Computed values

| compound | system | functional | remark | calculated electronic gap of the starting thin slab model, counting surface states [eV] | E_HOMO (slab, before reaction, vs. vacuum) [eV] | lowest unoccupied level of the slab relative to the vacuum level before reaction [eV] | calculated band gap of the thin slab at the transition state, including surface states [eV] | calculated electronic gap of the thin slab model with surface-bound products, counting surface states [eV] |
|---|---|---|---|---|---|---|---|---|
| amorphous SiO2 surface with 4.1 fluorine atoms per square nanometer | etch step (*O)2SiF2 + H(g) → (*O)SiHF2 + *O• (H• breaking the Si-O back bond, from the Si side), Si–F = 1.56/1.58 Å and Si–O = 1.60/1.61 Å for one Si of the site before scission of its 1.60 Å bond, 1.45 nm² supercell | HSE06-D3(BJ)//r²SCAN+rVV10 | one edge is a state of the slab's back; one patch of a glass that a learned potential made; one site of one small amorphous model; the surface is metastable, as it has a lower form | 7.63 | -9.82 | -2.19 | 1.22 | 3.51 |